compound  space group  system  expt.  functional  remark  result
AlMgPTe  P3m1, #156  -  -  HSE06  -  theoretical least direct gap 1.74 eV
Cu₃CsSe₂  P3̄m1, #164  -  -  PBE  -  volume 31.0 Å³ per atom
CaGeB₃  P2/m, #10  -  -  PBE  -  volume 13.6 Å³ per atom
AuLaO₂F₂  C2/c, #15  -  -  r²SCAN  -  volume 15.1 Å³ per atom
RbCrF3  Pm-3m  -  -  r²SCAN  -  density 4.41 g/cm³; energy above competing phases 72 meV/atom; cohesive energy 4.23 eV/atom; states at Fermi level 0.19 per eV per atom
Pt₄KGe₂  I4₁/amd, #141  -  -  r²SCAN  -  net moment 0.00 μB per atom
Mn₂CsSbS  I4mm, #107  -  -  r²SCAN  -  density 4.70 g/cm³; energy above competing phases -25 meV/atom; cohesive energy 3.36 eV/atom
Sn₂CsO₃F₃  F4̄3m, #216  -  -  r²SCAN  -  net moment 0.00 μB per atom
EuNaO₂  I4₁/amd, #141  -  -  r²SCAN  -  net moment 1.50 μB per atom
α-Bi₂Pd  C2/m, #12  -  -  r²SCAN  -  net moment 0.00 μB per atom
chalcopyrite silver gallium disulfide  -  -  density 4.72 g/cm³ (chalcopyrite, X-ray)  r²SCAN+rVV10  -  density 4.73 g/cm³; energy above competing phases -61 meV/atom; cohesive energy 3.71 eV/atom
MgSr₂F₆  I4/mmm, #139  -  -  HSE06  -  volume 13.5 Å³ per atom
Ni₂GeSi  P2₁/m, #11  -  -  PBE  -  density 6.98 g/cm³; energy above competing phases 12 meV/atom; cohesive energy 4.85 eV/atom; states at Fermi level 0.30 per eV per atom
FeYCaSr₇  R3̄m, #166  -  -  r²SCAN  -  density 2.72 g/cm³; cohesive energy 2.32 eV/atom
Pb2MgTeO6  Fm-3m  -  -  r²SCAN  -  net moment 0.00 μB per atom
InV₂C  P6₃/mmc, #194  -  -  r²SCAN  -  density 7.17 g/cm³; energy above competing phases -15 meV/atom; cohesive energy 5.28 eV/atom; states at Fermi level 0.60 per eV per atom
HfGd₂O₅  Cmcm, #63  -  -  r²SCAN  -  theoretical band gap 4.25 eV
CuBa₃KO₄  I4mm, #107  -  -  r²SCAN  -  energy of formation -2.20 eV per atom
LiB₂F₇  C2, #5  -  -  PBE  -  density 2.26 g/cm³; energy above competing phases 20 meV/atom; cohesive energy 5.11 eV/atom
NiCu₂O₄  Imma, #74  double counting: following, kelvin: 600  -  PBEsol+DMFT at 600 K  -  magnetic ions' share of the states at the poorer edge of the gap by DMFT, taken as 0 if there is no gap or a wide band sets it 0.0 %
Al₂SrSe₄  I4̄, #82  -  -  r²SCAN+rVV10  -  energy of formation -1.41 eV per atom
GaNi₃  P6₃/mmc, #194  -  -  r²SCAN+rVV10  -  density 9.31 g/cm³; energy above competing phases 16 meV/atom; cohesive energy 4.71 eV/atom; states at Fermi level 0.93 per eV per atom
NbI₂Br₂  Immm, #71  -  -  r²SCAN+rVV10  -  density 5.17 g/cm³; energy above competing phases -18 meV/atom; cohesive energy 3.36 eV/atom
Al₂TaB₆  P6/mmm, #191  no spin  -  PBE  -  shear modulus 146 GPa; Young's modulus 355 GPa
MnCoPN₃  Cm, #8  -  -  r²SCAN+rVV10  -  largest atomic moment 3.68 μB; magnetisation 0.00 T
U₂O₂S  P3̄m1, #164  -  -  r²SCAN  -  volume 17.8 Å³ per atom
AgKPO₄  Pccm, #49  -  -  r²SCAN  -  volume 17.4 Å³ per atom
SnKP  P6̄m2, #187  -  -  HSE06  -  theoretical least direct gap 1.41 eV
monofluorosilane  Pnma, #62  -  -  r²SCAN+D4  -  volume 12.9 Å³ per atom
Nb₂CeO₆  Cmmm, #65  -  -  r²SCAN  the magnetic order is undecided  largest atomic moment 0.90 μB; magnetisation 0.03 T; size of the spin polarisation at Fermi level 23 %; lead of parallel spins over the best other order 2 meV per magnetic atom
enargite-type copper(I) tetrathiophosphate  -  -  -  DD-r²SCANH with spin-orbit coupling  -  excess of the least direct gap over the band gap by DD-r2SCANH 0.09 eV
BiSrO₂I  P2₁/m, #11  -  -  HSE06  -  theoretical band gap 4.15 eV